First-principles data

LaCuAu2 (I4/mmm) by PET-OMat-S (machine-learned potential) → formation energy per atom -0.47 eV/atom